Calculated properties

α-quartz O$_{2}$Si, C-vacancy pair (CSi–VO), charge +1, spin 1/2, about C1 symmetry, nucleus: O with 1 C at 1.28 Å and 1 Si at 1.71 Å, 4.05 Å from the atom with the most spin | HSE (remark: this charge is never the stable one) | isotropic ¹⁷O hyperfine coupling a -3.75 MHz | axial ¹⁷O hyperfine coupling b (A∥ = a + 2b) -0.51 MHz | quadrupole coupling eQVzz/h of ¹⁷O -9.24 MHz | field-gradient asymmetry η 0.60 | net spin on the atom (in its Voronoi cell) 0.009 electrons | net p spin on the atom (in its PAW sphere) 0.001 electrons